DFT results

1. GaAlSe3 in Cmc2_1, orthorhombic: r²SCAN+rVV10 compression modulus 39 GPa